Crystal; System; Method; Remark; Hf 4f7/2 XPS binding energy referred to the vacuum level of the surface before adsorption and calibrated to a single measured peak [eV]
clean monoclinic HfO2(-111) surface; "surface Hf atom (bonded to 6 O, and to O of the adsorbate; 1.1 Å below the adsorbate-free surface's top heavy atom) beside the adsorbed product of the step MoO2Cl2 → MoO2Cl* + Cl*, adsorbed at a surface density of 0.76 × 10¹⁴ per cm²"; HSE06 ΔSCF on r2SCAN+rVV10 geometries; "its lab check passed, but had no case like this; its calibration, in a metal, may not carry over; the product may have lower forms; less sure for a transition metal in a compound"; 21.43
non-crystalline SiO2 carrying 4.1 OH per nm² of surface; "Hf atom (in Cl3Hf; bonded to 3 Cl, and to 2 O of the surface) of the adsorbed product of the step O-H* + HfCl4 → O-HfCl3* + HCl, adsorbed at a surface density of 0.69 × 10¹⁴ per cm²"; PBEsol ΔSCF on r2SCAN+rVV10 geometries; "its lab check passed, but had no case like this; one small patch, and a learned potential made the glass; the surface is metastable, as it has a lower form; its calibration, in a metal, may not carry over; the product may have lower forms; less sure for a transition metal in a compound"; 22.79